Computed values

[WC] Al5P4Sb in R3m: density of states within about 0.2 eV of the Fermi level = 0.041 states/eV per atom
[r²SCAN+rVV10] MnAu in Pm-3m, No. 221: net moment = 0.00 μB per atom
[PBEsol] Pt₇Ni₄ in P-1, No. 2, +1% biaxial strain parallel to (010): volume = 13.7 Å³ per atom
[PBEsol] V₆NiP in P3, No. 143: volume = 12.1 Å³ per atom